Simulation summary

| formula | space group | theory | remark | energy of mixing from Hf4GaSi and Hf4GaGe in the I422 structure [meV/atom] |
|---|---|---|---|---|
| Hf8Ga2SiGe | No. 89 | LDA | doubtful: it includes the strain energy of another functional's geometry | -1.446 |